DFT results

amorphous SiO<sub>2</sub> surface with OH at an areal density of 4.1 nm⁻², C atom (in C4H10O2Si; bonded to 2 H, O and C; one of 2 alike) of the adsorbed product of the step O-H* + O-Si(OEt)3* → (O)2Si(OEt)2* + EtOH (earlier: Si(OEt)4 binds at O-H and loses OEt as EtOH), coverage 0.69 per nm² by r²SCAN ΔSCF on r²SCAN+rVV10 geometries (remark: not checked against measurements; one small patch, and a learned potential made the glass; the surface is metastable, as it has a lower form; the product may have lower forms) → core-level C 1s binding-energy shift (relative to C bonded to 2 H, O and C in gaseous Si(OEt)4) 0.22 eV, initial-state part of the C 1s shift (relative to C bonded to 2 H, O and C in gaseous Si(OEt)4) 0.76 eV, final-state (screening) part of the C 1s shift (relative to C bonded to 2 H, O and C in gaseous Si(OEt)4) -0.54 eV
bare Si(100) in the p(2×2) buckled-dimer reconstruction, C atom (bonded to 3 H and S) of intact adsorbed MeSH, coverage 0.85 per nm² by r²SCAN ΔSCF on r²SCAN+rVV10 geometries (remark: not checked against measurements; at best metastable, as a reacted form is lower; less sure, as electrons probably drifted into a level that the hole pulls down) → core-level C 1s binding-energy shift (relative to C bonded to 3 H and S in gaseous MeSH) -0.86 eV, final-state (screening) part of the C 1s shift (relative to C bonded to 3 H and S in gaseous MeSH) -2.36 eV
clean Ru(0001), C atom (in C12H10Mo; bonded to H, 2 C and Mo, and to Ru of the surface) of reacted Mo(C6H6)2 (split into C12H10Mo (on Ru) and 2 × H (on Ru)), coverage 0.99 per nm² by RPBE ΔSCF on r²SCAN+rVV10 geometries (remark: not checked against measurements; other products may be lower) → core-level C 1s binding-energy shift (relative to C bonded to H, 2 C and Mo in gaseous Mo(C6H6)2, after adding the adsorbate-free surface's work function) -0.86 eV